{"formula": "tetragonal Al2CuNi", "sg": "P4/mmm, No. 123", "xc": "PBEsol", "density of states within about 0.2 eV of the Fermi level [states/eV per atom]": 0.223, "mean Fermi velocity [10⁵ m/s]": 9.280, "shear modulus (Hill average) [GPa]": 69.00, "Young's modulus (Hill average) [GPa]": 179.9, "elastic constant C11 [GPa]": 200.4, "elastic constant C12 [GPa]": 129.6}
{"formula": "Hf2Te3S3", "case": "sheet", "xc": "PBEsol", "density of states within about 0.2 eV of the Fermi level [states/eV per atom]": 0.226}
{"formula": "monoclinic cobalt monogermanide", "case": "applied [010]–[100] shear of +4.5%", "xc": "r2SCAN", "density of states within about 0.2 eV of the Fermi level [states/eV per atom]": 0.525}
{"formula": "orthorhombic AlCo2Cu", "sg": "Pmmm, No. 47", "case": "lattice parameters set to Ta2CuAl values", "xc": "PBE", "density of states within about 0.2 eV of the Fermi level [states/eV per atom]": 1.092, "spin polarisation near the Fermi level [%]": -60.52, "largest spin moment on one atom [μB]": 1.489, "Drude plasma energy (mean over directions) [eV]": 4.973, "resistivity times mean free path, ρλ (mean over directions) [10⁻¹⁶ Ω m²]": 10.31}
{"formula": "monoclinic CoRuSi2", "sg": "P21, No. 4", "xc": "WC", "remark": "doubtful: the average over energy may be far from the value at the Fermi level itself, and can even change the other way", "density of states within about 0.2 eV of the Fermi level [states/eV per atom]": 0.658, "spin polarisation near the Fermi level [%]": -9.42}
{"formula": "cubic CdLi", "sg": "Pm-3m, No. 221", "case": "at p = 1 GPa", "xc": "PW91", "density of states within about 0.2 eV of the Fermi level [states/eV per atom]": 0.327, "mean Fermi velocity [10⁵ m/s]": 11.31}
{"formula": "monoclinic GeMoSi5W2", "sg": "Cm, No. 8", "case": "under biaxial strain of +3% in the (100) plane, other dimensions fixed", "xc": "r2SCAN", "density of states within about 0.2 eV of the Fermi level [states/eV per atom]": 0.094, "energy relative to the unstrained cell [meV/atom]": 40.78, "mean in-plane stress, positive in tension [GPa]": 14.84}
{"formula": "cubic Co3W", "sg": "Pm-3m, No. 221", "xc": "optB88-vdW", "density of states within about 0.2 eV of the Fermi level [states/eV per atom]": 0.705, "mean Fermi velocity [10⁵ m/s]": 2.366, "spin polarisation near the Fermi level [%]": -13.55, "shear modulus (Hill average) [GPa]": 150.6, "Young's modulus (Hill average) [GPa]": 382.8, "elastic constant C11 [GPa]": 423.9}
{"formula": "orthorhombic PdPtSi2", "sg": "Pmc21, No. 26", "case": "under biaxial strain of -3% in the (001) plane, other dimensions fixed", "xc": "RPBE", "remark": "doubtful: the k-mesh, or the interpolation on it, may be too coarse", "density of states within about 0.2 eV of the Fermi level [states/eV per atom]": 0.246}
{"formula": "fluorite-type Al2Cu", "sg": "Fm-3m", "xc": "PBEsol", "density of states within about 0.2 eV of the Fermi level [states/eV per atom]": 0.280, "mean Fermi velocity [10⁵ m/s]": 11.49}
{"formula": "tetragonal Co6FeMn", "sg": "P4/mmm, No. 123", "xc": "PBEsol", "density of states within about 0.2 eV of the Fermi level [states/eV per atom]": 1.408, "spin polarisation near the Fermi level [%]": -29.61, "largest spin moment on one atom [μB]": 2.606}
{"formula": "orthorhombic Mg3Se2SnTe2", "sg": "Pmmm, No. 47", "xc": "r2SCAN", "density of states within about 0.2 eV of the Fermi level [states/eV per atom]": 0.044}
{"formula": "W3Re", "sg": "Immm", "case": "+1.6% uniaxial strain along [010], other dimensions held", "xc": "PBEsol", "density of states within about 0.2 eV of the Fermi level [states/eV per atom]": 0.653, "mean Fermi velocity [10⁵ m/s]": 6.138, "energy relative to the unstrained cell [meV/atom]": 5.420, "uniaxial stress, positive in tension [GPa]": 8.144}
{"formula": "tetragonal Co3Cu3Pt2", "sg": "P4mm, No. 99", "case": "applied [001]–[110] shear of +5.4%", "xc": "LDA", "density of states within about 0.2 eV of the Fermi level [states/eV per atom]": 0.907, "spin polarisation near the Fermi level [%]": -51.92, "largest spin moment on one atom [μB]": 1.644}
{"formula": "tetragonal ordered Ga0.5Al0.5As", "sg": "P4/mmm, No. 123", "xc": "r²SCAN+rVV10", "density of states within about 0.2 eV of the Fermi level [states/eV per atom]": 0.481, "mean Fermi velocity [10⁵ m/s]": 6.675}
{"formula": "α-tungsten monoboride", "sg": "I41/amd, No. 141", "case": "(001) plane strained biaxially by -3%", "xc": "PBE", "remark": "doubtful: the run may have ended in a false, metastable or unconverged electronic or spin state", "density of states within about 0.2 eV of the Fermi level [states/eV per atom]": 0.272}
{"formula": "1T-platinum diselenide", "sg": "P-3m1, No. 164", "case": "(0001) plane strained biaxially by +1.6%", "xc": "LDA", "density of states within about 0.2 eV of the Fermi level [states/eV per atom]": 0.250}
{"formula": "hexagonal AsBrFe2", "sg": "P-6m2, No. 187", "case": "at p = 15 GPa", "xc": "rev-vdW-DF2", "density of states within about 0.2 eV of the Fermi level [states/eV per atom]": 0.859, "mean Fermi velocity [10⁵ m/s]": 1.540, "spin polarisation near the Fermi level [%]": -47.47, "largest spin moment on one atom [μB]": 1.114}
{"formula": "cubic FeNi", "sg": "Pm-3m, No. 221", "measured": "Fe0.5Ni0.5 (alloy, Fm-3m): ordered moment = 2.6 μB (for Fe, neutron diffraction and magnetometry)", "xc": "LDA", "density of states within about 0.2 eV of the Fermi level [states/eV per atom]": 1.628, "mean Fermi velocity [10⁵ m/s]": 2.552, "spin polarisation near the Fermi level [%]": -79.41, "largest spin moment on one atom [μB]": 2.685}
{"formula": "orthorhombic AlNb", "sg": "Cmme, No. 67", "xc": "LDA", "density of states within about 0.2 eV of the Fermi level [states/eV per atom]": 0.529, "mean Fermi velocity [10⁵ m/s]": 4.731}
{"formula": "monoclinic Au3Hg2", "sg": "C2/m, No. 12", "xc": "LDA (VWN)", "density of states within about 0.2 eV of the Fermi level [states/eV per atom]": 0.277}
{"formula": "gamma-zirconium monohydride", "sg": "P42/mmc, No. 131", "xc": "LDA", "density of states within about 0.2 eV of the Fermi level [states/eV per atom]": 0.546, "mean Fermi velocity [10⁵ m/s]": 3.516}
{"formula": "Ta2ZnPb", "sg": "Pmmm", "xc": "LDA", "density of states within about 0.2 eV of the Fermi level [states/eV per atom]": 0.596}
{"formula": "cubic AlBiFe6N2", "sg": "Fm-3m, No. 225", "xc": "PBE", "density of states within about 0.2 eV of the Fermi level [states/eV per atom]": 0.725, "spin polarisation near the Fermi level [%]": -53.10, "largest spin moment on one atom [μB]": 1.976}